DFT results

Q: What does r2SCAN give for rhombohedral Pu3PO3 [R-3, No. 148]?
A: The NN Pu–O separation is 2.32 Å and the NN Pu–P separation is 2.91 Å.

Task: estimate the r2SCAN+U result for cubic LaVF6 [Fm-3m, No. 225].
Answer: NN V–F separation 1.94 Å and NN La–F separation 2.33 Å

Task: estimate the r2SCAN result for hexagonal Y8Ni [P-62m, No. 189].
Answer: NN Y–Ni separation 2.83 Å and shortest Y–Y distance 3.39 Å

Task: estimate the r2SCAN result for K3Na2NpO6 [C2/m].
Answer: NN Np–O separation 2.03 Å, NN Na–O separation 2.45 Å and NN K–O separation 2.62 Å

Q: What does r2SCAN give for Sc2Al2Ge2C [I4/mmm]?
A: The NN Al–C separation is 2.00 Å, the NN Sc–C separation is 2.24 Å and the NN Al–Ge separation is 2.80 Å.

Task: estimate the r2SCAN+U result for cubic Cu3Co4ZrO12 [Im-3, No. 204].
Answer: NN Cu–O separation 1.88 Å, NN Co–O separation 1.89 Å and NN Zr–O separation 2.41 Å

Q: What does r2SCAN give for orthorhombic Ta3MnRu4 [Pmmm, No. 47]?
A: The NN Ta–Ru separation is 2.63 Å and the NN Mn–Ru separation is 2.71 Å.

Task: estimate the r2SCAN+rVV10 result for monoclinic AgPH2Se2 [C2/m, No. 12].
Answer: NN P–H separation 1.41 Å, NN P–Se separation 2.18 Å and NN Ag–Se separation 2.69 Å